Computed values

Task: estimate the RPA@r2SCAN result for HfGa2 in P6/mmm, No. 191.
Answer: E_form -0.32 eV atom⁻¹

Q: What does HSE06 give for Rb2Ca2H4ClF in I4/mmm, No. 139 (remark: doubtful: it includes the strain energy of another functional's geometry)?
A: The E_form is -1.26 eV atom⁻¹.

Task: estimate the HSE06 result for α-gallium oxide.
Answer: E_form -1.93 eV atom⁻¹
When Ga2O3 (monoclinic, C2/m) is measured, the formation enthalpy is -1089.1 kJ/mol (298 K).

Q: What does PBEsol+D3(BJ) give for Cd3HgS2Te2 in R3m?
A: The E_form is -0.35 eV atom⁻¹.

Q: What does GGA-PBEsol give for KLi2BP2 in I4/mmm, No. 139?
A: The E_form is -0.44 eV atom⁻¹.

Q: What does GAM give for LaCa4Mg in P4/mmm, No. 123?
A: The E_form is 0.02 eV atom⁻¹.

Task: estimate the HSE06 result for CsRbCd2As2 in P4mm, No. 99 (remark: doubtful: it includes the strain energy of another functional's geometry).
Answer: E_form -0.48 eV atom⁻¹

Task: estimate the r²SCAN result for WPtRu in P4/nmm, No. 129.
Answer: E_form -0.07 eV atom⁻¹

Task: estimate the optB88-vdW result for BaMg3S4 in P63/mmc, No. 194.
Answer: E_form -1.71 eV atom⁻¹

Q: What does r2SCAN-L give for Ca6Al2N in C2/m (remark: doubtful: it includes the strain energy of another functional's geometry)?
A: The E_form is -0.42 eV atom⁻¹.

Task: estimate the GGA-PBEsol result for SrZn3Ag2 in P6/mmm, No. 191.
Answer: E_form -0.22 eV atom⁻¹

Q: What does MS2 give for KLaTe2 in R3m, No. 160 (remark: doubtful: it includes the strain energy of another functional's geometry)?
A: The E_form is -1.53 eV atom⁻¹.

Q: What does GGA-PBEsol give for LaNiGa3 in I-4m2, No. 119?
A: The E_form is -0.57 eV atom⁻¹.

Task: estimate the r²SCAN result for Cd3Mn3Se4Te2 in P3m1, No. 156 (remark: not the ground state).
Answer: E_form -0.72 eV atom⁻¹

Task: estimate the HSE06 result for Ti3WAl2 in P-3m1, No. 164.
Answer: E_form -0.39 eV atom⁻¹

Q: What does MACE-MPA-0 (machine-learned potential) give for CaInAlGe2 in P3m1, No. 156?
A: The E_form is -0.29 eV atom⁻¹.